Calculated properties

Formula  Case  Functional  Remark  Average formation energy per adsorbate at a coverage of 2.8 nm⁻², relative to gas-phase CH₄, H₂O, NH₃ and H₂ [eV]
adlayer of dmap on Al/Cu-terminated θ-CuAl2(101)  1.41 nm² cell, dmap: 1-dimethylamino-2-propoxide  RPBE//rev-vdW-DF2  not checked against measurements; the surface itself rearranges; at best metastable in rev-vdW-DF2; lies above a mixture of thinner and denser layers in rev-vdW-DF2  5.84